Formula, Case, Theory, Remark, Result
"In-Ga-Zn oxide (amorphous, 2:1:1 metal atomic ratio)", "O atom (bonded to 1 In, 1 Ga and 1 Zn; 2.74 Å from the defect) at an O vacancy holding one H (charge +1; as H on metal; the missing O was bonded to 2 In and 1 Ga; nearest metals In at 2.1 Å, In at 2.1 Å, Ga at 2.8 Å, Zn at 3.7 Å and Ga at 3.9 Å)", DFT (r2SCAN), such values missed their lab check; a learned potential made the glass; includes a lasting rearrangement of the glass, quadrupole coupling C_Q of ¹⁷O 5.19 MHz; field-gradient asymmetry η 0.37
"La-doped m-HfO₂ (P21/c), 6.25 cat% La, with 1.56% compensating O vacancies", "fully relaxed, single Hf₃₀La₂O₆₃ SQS", DFT (r2SCAN), not checked against measurements, shortest edge of the pseudocubic cell 5.138 Å; middle edge of the pseudocubic cell 5.225 Å; longest edge of the pseudocubic cell 5.310 Å